First-principles data

Formula	Symmetry	Case	Method	Remark	Result
Ag (elemental silver)	-	thin (001)-oriented layer, thickness of about 10 Å, with substitution of the outermost Ag by Ti	r2SCAN meta-GGA	-	density of states within about 0.2 eV of the Fermi level 0.589 states/eV per atom; spin polarisation near the Fermi level 41.58 %; largest spin moment on one atom 1.507 μB
β-germanium(IV) nitride	P6_3/m	Al on the Ge site (Al_Ge), sublattice concentration 1/12	vdW-DF-cx	doubtful: the moment doesn't fit the electron count, so bands are partly filled on this k-mesh	calculated widest gap near the Fermi level 2.170 eV; calculated gap between filled and empty levels 0.000 eV
Cd2HgS3	P3m1	neutral S vacancy (site 2 of 6), 36-atom cell, from the pure elements	DFT (PBEsol)	-	formation energy 1.64 eV
BiSbSTe2	-	As on the Te site (As_Te) (next to 3 Sb) in a sheet, doped with 25% arsenic	DFT (PBEsol)	doubtful: the k-mesh, or the interpolation on it, may be too coarse	work function 5.10 eV